First-principles data

Calculations on interstitial hydrogen close to the interface between Al2O3 and Al0.25Ga0.75N(0001) (4.6 Å into the Al0.25Ga0.75N from interface 1, the Ga face, (0001), of Al0.25Ga0.75N against Al2O3, bonded to 1 N at charge +1, bonded to 1 Al + 2 Ga at charge -1) with TASK (remark: one site in one model; a metastable level in HSE06; the H stays a proton, with its electrons on the stack's own atoms; the same calculation in HSE06 missed its lab check) yield a (+1/0) charge transition level above the VBM of Al0.25Ga0.75N of 3.57 eV.